DFT results

a learned potential, on a structure that the potential relaxed and DFT didn't run on Hf2SnB3 (space group P-3m1) finished: equilibrium volume V_0 from ML force field relaxation only (no DFT relaxation) = 12.90 A^3/atom, MLIP formation energy (MLIP-relaxed structure, no DFT relaxation) = -0.831 eV atom⁻¹, ML-potential decomposition energy (negative if stable, structure relaxed by the potential and not by DFT) = 74 meV per atom
r²SCAN run on Pd3Te2 (space group R32, No. 155) finished: total magnetic moment per atom = 0.00 μB per atom